Calculated properties

Calculations on NaBa3PdO6 (R-3c) with DFT-r2SCAN yield a maximum on-site magnetic moment of 0.27 μ_B, a saturation magnetization of 0.07 T, a magnitude of the spin polarisation P at the Fermi energy of 98 % and a lowest energy among non-FM spin configurations, referenced to FM of 18 meV per magnetic atom.